compound  symmetry  system  theory  specific surface energy [J/m²]
Cs3Cu4Se4  C2/m  (001)-oriented surface  GGA-PBE  0.14
ThBi2  P4/nmm  (111)-oriented surface  GGA-PBE  0.60
Sc2Hf2HO  P-4m2  (001)-oriented surface  GGA-PBE  1.29
Ce2ReN3  Immm  (110)-oriented surface  r2SCAN+rVV10  1.89
CsReRuP2  I-4m2  (001)-oriented surface, alt. termination  GGA-PBE  0.49
L12 PtAu3  Pm-3m  (111) surface  r2SCAN+rVV10  1.41
K2NiF4-type Ca2SiO4  -  (110)-oriented surface  r²SCAN  1.20
Li2WN2  P63/mmc  (0001)-oriented surface  r²SCAN  0.12
Ta3BSe  Cmcm  (010)-oriented surface  r2SCAN+rVV10  0.26
Li4BaNi  P4/nbm  (102)-oriented surface, without spin polarization  r²SCAN  0.29
HfTiZnN  Cmcm  (150) surface  r²SCAN  1.80
Pd4P  P-421c  (201) surface  r²SCAN  1.49